Calculated properties

Q: What does TASK give for a regular Si-Si bond with an added N atom near the Si₄O₅N₂/Si(001) interface (0.1 angstroms inside the Si₄O₅N₂ (amorphous) from interface 2) (remark: one site in one model; the defect moves or rebonds away from this site; the same calculation in HSE06 missed its lab check)?
A: The 0/-1 trap level above the silicon valence band edge is 0.53 eV.

Q: What does r2SCAN give for N on O's site next to a vacancy of In in bixbyite In2O3 in Ia-3 (on the In site with 6 O neighbours at a mean 2.19 Å, net spin 1 μB at charge +3 and 0 μB at charge +2) (remark: it has rearranged away from the named sites; one charge is never the lowest (negative U); the same atoms are lower as another defect; one charge would lose its carrier to a band)?
A: The mass-weighted structural difference ΔQ = (Σ mi ΔR_i²)^½ between charge states +3 and +2 is 2.07 amu^½ Å and the maximum atomic displacement between charge states +3 and +2 is 0.11 Å.

Q: What does r2SCAN give for migration of the O interstitial in calcium fluoride (CaF₂) in Fm3̄m, no. 225 (path: the lowest for long-range travel, charge 0) (remark: not checked against measurements)?
A: The E_mig is 0.34 eV.

Q: What does HSE06 give for a pair made of a Mg substitutional on B and an O substitutional on N (Mg_{B}–O_{N}) in h-BN in P6₃/mmc, no. 194 (at the measured lattice, charge +1, spin 1/2, about Cs symmetry, nucleus: B with 3 N at 1.44 to 1.45 Å, 3.76 Å from the atom with the most spin, mean of 2 alike) (remark: in a test radical the isotropic part was over 25% off the all-electron value)?
A: The A(¹¹B) principal value (smallest in magnitude) is 2.59 MHz, the intermediate-magnitude principal value of A(¹¹B) is 2.86 MHz, the ¹¹B principal hyperfine component Azz (largest in magnitude) is 5.17 MHz and the core-polarization correction to the ¹¹B Fermi-contact hyperfine coupling is -0.26 MHz.

Task: estimate the r2SCAN result for a pair made of a Sc substitutional on Si and the C self-interstitial (Sc_{Si}–Cᵢ) in 4H-SiC (quasi-cubic Si site, spin moment 0 μB in charge state +3 and 1 μB in charge state +2) (remark: the same atoms are lower as another defect; one charge is never the lowest (negative U); an unsure charge correction; one charge would lose its carrier to a band; such values missed their lab check).
Answer: lattice relaxation energy in charge state +3, starting from the relaxed structure of charge state +2 0.43 eV, Huang–Rhys factor in charge state +3, starting from the geometry of charge state +2 5.8, effective phonon energy at charge +3, +3/+2 configuration coordinate 67 meV, lattice relaxation energy in charge state +2, starting from the relaxed structure of charge state +3 0.45 eV, Huang–Rhys factor in charge state +2, starting from the geometry of charge state +3 6.1 and effective phonon energy at charge +2, +3/+2 configuration coordinate 68 meV

Q: What does harmonic transition-state theory on rev-vdW-DF2 give for the elementary step *Al(CH₃)₃I + *MoO₂I → *Al(CH₃)₂I + *MoO₂(CH₃)I on the Mo(111) surface (remark: this method missed its lab check on barriers; the path may rise further; only an estimate, as no saddle converged)?
A: The log10 of the reverse rate coefficient in s⁻¹ per surface site at 300 °C, for unit coverages of the reacting species is -8.2.

Task: estimate the rev-vdW-DF2 result for I adatom on I-precovered (6.5 per nm²), Al-terminated Al₃Ta(110) (surface cell area 1.4 nm²) (remark: the layer rearranges into a higher form than its reference, and a lower one may exist; an adsorbed state may be short-lived; the layer has a lower arrangement that the search missed).
Answer: nearest surface Al distance from adsorbate I 2.77 Å and nearest surface Ta distance from adsorbate I 3.15 Å

Task: estimate the r2SCAN result for SrTiO₃ in the cubic Pm-3m structure with 12.5% of the Sr atoms replaced by Y (2.1×10²¹ cm⁻³) (regularly spaced neutral dopants, constrained to the pristine r2SCAN cell, no SO coupling) (remark: the same calculation in HSE06 missed its lab check; forms that distort the whole host were lower).
Answer: theoretical ΔEg on doping (host-like band edges) 0.203 eV

Task: estimate the r2SCAN+rVV10//rev-vdW-DF2 result for a SiH₂I₂ adsorbate on Si-terminated TaSi₂(101̄2) bearing 15.7 F atoms nm⁻² (surface cell area 1.53 nm²) (remark: the same calculation in rev-vdW-DF2 missed its lab check on clean surfaces; the surface itself rearranges; it may split as it lands; the layer has a lower arrangement that the search missed; the search may have missed a lower arrangement of the layer; may include a further rebuilding of the surface).
Answer: adsorption energy ΔE_ads (exothermic negative) -0.56 eV

Q: What does optB88-vdW//rev-vdW-DF2 give for AlHCl₂ adsorbed on the (101̄1) facet of Ni₂Al₃ with Al as the terminating layer (remark: the same calculation in rev-vdW-DF2 missed its lab check)?
A: The adsorption energy ΔE_ads (exothermic negative) is -2.46 eV and the formation energy, ΔE_form, using solid Al, HCl gas and H₂ gas as references is -4.37 eV.

Q: What does r2SCAN give for a dangling bond on an As atom bonded to two Ga and one As, near the interface of Al₂O₃ deposited on the As-terminated GaAs(001) surface (1.6 Å into the GaAs from interface 2, the lower As-terminated (001) face of GaAs against Al2O3, total charge 0, reaction: As-H + H′2 → As-H′ + HH′) (remark: one path at one site in one model; an end point may not be fully relaxed; the climb out of an intermediate well exceeds this barrier; more than one step, with one saddle converged; not checked against measurements)?
A: The activation barrier in the forward direction is 0.67 eV.

Task: estimate the rev-vdW-DF2 result for the reaction Sc(Me-amd)Cp2* → Sc(CH3NC(CH3)NCH2)Cp2* + H* on Al/Sc-terminated Al3Sc(111) precovered with 3.4 C2H5 per nm² (2.03 nm² cell, Me-amd: N,N'-dimethylacetamidinate) (remark: this method missed its lab check on clean surfaces' barriers; it binds differently on the clean surface).
Answer: ΔΔE_TS (covered − clean, each vs. gas phase) 0.50 eV

Q: What does r2SCAN give for a pair made of a Sc substitutional on Al and an Y substitutional on Al (Sc_{Al}–Y_{Al}) in w-AlN (q = 0)?
A: The Bader charge on a single Al atom at 3.7 Å from the defect centre is 2.39 e, the average partial charge from Bader analysis of 2 aluminum atoms 4.1 Å away from the defect center is 2.40 e, the Bader charge on a single N atom at 4.2 Å from the defect centre is -2.40 e, the average partial charge from Bader analysis of 2 aluminum atoms 4.4 Å away from the defect center is 2.40 e and the Bader charge on a single Al atom at 6.1 Å from the defect centre is 2.40 e.

Task: estimate the r2SCAN result for a Se substitutional on P (Se_{P}) in zinc-blende AlP.
Answer: Q_Bader(Se), q = +1 -1.59 e

Q: What does r2SCAN give for an O atom (bonded to 4 In; 3.45 Å from the defect) at an O vacancy (charge +2; the missing O was bonded to 1 In and 2 Zn; nearest metals In at 2.2 Å, Zn at 2.3 Å, Zn at 2.5 Å, In at 3.2 Å and In at 3.7 Å) in amorphous In-Zn oxide (In:Zn = 5:1) (remark: such values missed their lab check; a learned potential made the glass)?
A: The ¹⁷O quadrupolar coupling constant C_Q is 1.89 MHz and the EFG asymmetry parameter η is 0.86.

Q: What does transition-state theory on rev-vdW-DF2//r2SCAN+rVV10 give for the etch step CF4(g) → CF3 (on 1 Si) + F (on 1 Si), with the surface's Si-Si parted (CF4 breaking its C-F bond) on bare Si(111), with adatoms and rest atoms (2×2) (1.54 nm² cell) (remark: not checked against measurements; a spin crossing wasn't calculated)?
A: The log10 of the rate in s⁻¹ at which a free site reacts over the barrier with the gas at 1 Torr, 25 °C is -19.7, the log10 of the rate in s⁻¹ at which a free site reacts over the barrier with the gas at 1 Torr, 250 °C is -9.8, the log10 of the rate in s⁻¹ at which a free site reacts over the barrier with the gas at 1 Torr, 600 °C is -4.3, the lg(k/s⁻¹) at 25 °C, reactant already adsorbed is -12.5 and the lg(k/s⁻¹) at 250 °C, reactant already adsorbed is -1.7.

Q: What does r2SCAN+rVV10 give for a shorted capacitor of wurtzite Al0.86Sc0.14N (0001) between Ti(0001) electrodes (8 cation planes thick, ordered alloy with zigzag chains of the rarer cation, hcp Ti strained to fit the film, single domain) (remark: not checked against measurements; an interface reacted)?
A: The out-of-plane polarization Pz of the film's central structure, evaluated at zero field with the nonpolar layered hexagonal phase as the reference is 127.4 μC/cm2, the electric displacement field (D) at the film midplane is 130.3 μC/cm2 and the mid-film ε⊥ (vs. bulk clamped to the film's in-plane lattice) is 0.4 %.

Task: estimate the r2SCAN+rVV10 result for Pd on Zn's site in MgZnSe2 in P-4m2 (an ordered alloy).
Answer: shortest Pd–Se separation, defect charge +1 2.50 Å, magnitude of the Pd displacement from its lattice site for defect charge +1 0.01 Å, shortest Pd–Se separation, defect charge 0 2.51 Å, magnitude of the Pd displacement from its lattice site for defect charge 0 0.26 Å, shortest Pd–Se separation, defect charge -1 2.48 Å and magnitude of the Pd displacement from its lattice site for defect charge -1 0.51 Å

Q: What does rev-vdW-DF2 give for oxygen-assisted abstraction CH₃OH* + O* → CH₃O* + OH* on Ru(101̄5) precovered with 8.9 O per nm² (surface cell area 1.35 nm²) (remark: this method missed its lab check on clean surfaces' barriers; the layer rearranges into a higher form than its reference, and a lower one may exist; the search may have missed a lower arrangement of the layer; a lower minimum lies just before the saddle; the top lies below the separated reactants or products)?
A: The reaction barrier referenced to the separately adsorbed reactants is -0.09 eV.

Q: What does ωB97M-V/SMD//B3LYP-D4 with 12 explicit outer waters give for Hf(C₂H₄NO₂)₂(OH)₃⁻ (aq) (pentagonal bipyramidal, singlet, ligand bound by 2 amine N and 2 carboxyl O; ligand, in any protonation state: glycinate)?
A: The total IAO charge on the outer water molecules is -0.51 e.

Q: What does rev-vdW-DF2 with spin-orbit coupling give for the ZrS₂(1L)/Al₂Se₃(1L) stack (polar Al₂Se₃, α-In₂Se₃ prototype) (commensurate 1×1 on 1×1 cell with the polar layer strained, its dipole moment away from ZrS₂, contact on its octahedrally coordinated side) (remark: not checked against measurements)?
A: The E_VBM(ZrS₂) − E_VBM(polar layer) is -0.228 eV, the valence band edge Ev of ZrS₂ referenced to the vacuum level beneath the polar layer is -4.698 eV, the CBO (ZrS₂ CBM minus polar-layer CBM) is -0.554 eV and the E_CBM(ZrS₂) − E_vac(below the polar layer) is -3.636 eV.

Q: What does G0W0@ωB97X-D3(BJ)//ωB97X-D3(BJ) give for gaseous Si(CH2SiMe3)Cl3 (name: trichloro(trimethylsilylmethyl)silane)?
A: The electron binding energy of occupied level 1, numbered downward from the highest with degenerate levels taken together is 10.9 eV, the electron binding energy of occupied level 2, numbered downward from the highest with degenerate levels taken together is 11.1 eV, the electron binding energy of occupied level 3, numbered downward from the highest with degenerate levels taken together is 11.6 eV, the electron binding energy of occupied level 4, numbered downward from the highest with degenerate levels taken together is 11.9 eV, the electron binding energy of occupied level 5, numbered downward from the highest with degenerate levels taken together is 12.2 eV and the electron binding energy of occupied level 6, numbered downward from the highest with degenerate levels taken together is 12.7 eV.

Q: What does PBEsol give for the band of the antisymmetric Si-O stretch of O bonded to two Si (one mode per cell) at the reacting site before the step O-SiMe3* + ZnEt2 → O-ZnEt* + SiMe3Et (earlier: SiMe3(NMe2) binds at O-H and loses NMe2 as HNMe2) on α-cristobalite SiO₂(101) surface with 4.9 single silanol groups per nm² (cell area 1.6 nm²) (remark: not checked against measurements; rough, from few k-points)?
A: The IR band intensity per simulation cell (sum over both field directions parallel to the surface) is 10 km/mol.

Q: What does r2SCAN give for a Ga atom (bonded to 4 O; 3.10 Å from the defect) at interstitial H (charge +1; as a hydroxyl; nearest metals In at 2.5 Å, In at 2.6 Å, In at 2.8 Å, In at 2.9 Å and Ga at 3.1 Å) in amorphous InGaZnO_x (In/Ga/Zn molar ratio 2/3/1) (remark: such values missed their lab check; a learned potential made the glass)?
A: The nuclear quadrupole coupling constant C_Q of ⁷¹Ga is 15.7 MHz and the EFG asymmetry parameter η is 0.32.

Task: estimate the r2SCAN result for an H atom (neighbours Ga at 1.58 Å (which has 3 O), Ga at 2.12 Å (4 O); nearest O at 2.67 and 2.78 Å) at interstitial H (charge -1; as H on metal; nearest metals Ga at 1.6 Å, Ga at 2.1 Å, In at 3.1 Å, Ga at 3.3 Å and Ga at 3.4 Å) in amorphous InGaZnO_x (In/Ga/Zn molar ratio 1/4/1) (remark: such values missed their lab check, which had only other elements; a learned potential made the glass; usually not the lowest form at this charge; includes a lasting rearrangement of the glass).
Answer: ²H C_Q 0.072 MHz and EFG asymmetry parameter η 0.15

Task: estimate the rev-vdW-DF2 result for Ta(110) with one Ta atom 2.2 Å below the surface replaced by Pd.
Answer: Δz of Pd from the topmost clean-surface atoms (positive outward) -2.32 Å, shift of Pd from its lattice site 0.08 Å, shortest d(Pd–Ta) 2.81 Å, Bader charge on Pd -1.12 e and largest atomic displacement in the host lattice 0.04 Å

Task: estimate the r2SCAN result for a free-standing 0.45 nm diameter [100] nanowire of titanium silicide (TiSi₂) in Cmcm, no. 63 (4-atom TiSi₃ repeat unit) (remark: partly reconstructed from the ideal cut; magnetic here, unlike the bulk, perhaps spuriously).
Answer: highest atom-resolved magnetic moment 1.46 Bohr magnetons, algebraically smallest magnetic moment on any atom (largest moment defined as positive) -0.05 Bohr magnetons and sum of local magnetic moments per 4-atom cell 1.41 Bohr magnetons

Task: estimate the r2SCAN+rVV10 result for a shorted capacitor of wurtzite Al0.67Sc0.33N (0001) between Ta-ended TaN(111) electrodes (8 cation planes thick, ordered alloy with zigzag chains of the rarer cation, rock-salt TaN strained to fit the film, abrupt single-domain model, polarized from bottom to top, with one N vacancy in the outermost layer at the bottom interface, one per 55 Å², neutral cell) (remark: not checked against measurements; the electrode is strained by up to 5.4%; an electrode reconstructed).
Answer: uncorrected E_vac relative to N₂ at 0 K 3.21 eV, excess Bader electron count due to the defect, summed over the bottom electrode's own atoms 0.85 and number of electrons donated by the defect to the top electrode's own atoms (Bader analysis) 0.00

Task: estimate the HSE06-D3(BJ)//r2SCAN+rVV10 result for the etch step *Ga + *PH2 + HCl(g) → *Ga-Cl + PH3(g) (HCl turning PH2 into PH3; once the site has reacted with 2 HCl) on clean GaP(110) surface (1.25 nm² surface cell) (remark: not checked against measurements; a lower path may exist; the saddle may be that of another motion).
Answer: activation barrier relative to the adsorbed state 0.83 eV, saddle-point energy relative to the separated reactants 0.38 eV and reverse barrier (from the adsorbed state) 0.79 eV

Task: estimate the r2SCAN result for an O atom (bonded to 2 Ga and 1 Zn; 2.99 Å from the defect) at an O vacancy (charge 0; the missing O was bonded to 2 Ga and 2 Zn; nearest metals Zn at 2.1 Å, Ga at 2.2 Å, Ga at 2.2 Å, Zn at 2.3 Å and Ga at 3.5 Å) in a-Ga-Zn-O (cation ratio Ga:Zn = 2:1) (remark: such values missed their lab check; a learned potential made the glass).
Answer: ¹⁷O quadrupolar coupling constant C_Q 4.39 MHz and EFG asymmetry parameter η 0.47

Q: What does r2SCAN on r2SCAN+rVV10 geometries give for an unsupported (1̄11) nanosheet comprising 6 cationic layers of m-ZrO₂ (P21/c) (bare, Ce_Zr doping, 1 per 44 Å² cell, dopants in the topmost cation layer) (remark: the same calculation in r2SCAN+rVV10 missed its lab check)?
A: The segregation energy of Ce from the film's middle, negative if favorable is -0.936 eV per Ce.

Q: What does r2SCAN give for a pristine Si-O bond near the interface of non-crystalline SiO₂ on β-Ga₂O₃(2̄01) (1.7 Å into the amorphous SiO2 from interface 1, total charge 0, reaction: Si-O + a free H atom → Si• + H-O) (remark: one path at one site in one model; the bonds that change differ from those named; an end point may not be fully relaxed; the path dips below its start; the reactants have a lower arrangement; not checked against measurements)?
A: The reactant-state energy relative to the neutral site and a H atom in vacuum is 0.21 eV.